First-principles data

Compound; Space group; Case; Functional; Remark; ⁶⁹Ga isotropic hyperfine coupling [MHz]; ⁶⁹Ga anisotropic hyperfine parameter b (A∥ = a + 2b) [MHz]
beta-Ga2O3; C2/m; Tc on Ga's site, charge +2, spin 1, on the Ga site with 6 O at a mean 2.00 Å, about C1 symmetry, nucleus: Ga with 4 O at 1.81 to 1.91 Å, 3.41 Å from the atom with the most spin; DD-PBE0 on HSE06 geometries; the isotropic part lacks core polarization; 12.2; 1.67
wurtzite GaN; P63mc; vacant N site adjacent to a Mn-for-Ga substitution (Va_N–Mn_Ga), charge 0, spin 5/2, about Cs symmetry, nucleus: Ga with 4 N at 1.94 to 1.97 Å, 5.13 Å from the atom with the most spin; PBEsol on HSE06 geometries; the isotropic part lacks core polarization; 7.75; 0.68
zinc-blende GaAs; -; Si-for-Ga substitution adjacent to an O-for-As substitution (Si_Ga–O_As), charge -1, spin 1/2, about Cs symmetry, nucleus: Ga with 4 As at 2.44 to 2.46 Å, 4.37 Å from the atom with the most spin, mean of 2 alike; r2SCAN on HSE06 geometries; "this charge is never the stable one; the isotropic part lacks core polarization; in a test radical the isotropic part was over 25% off the all-electron value"; 81.9; 2.53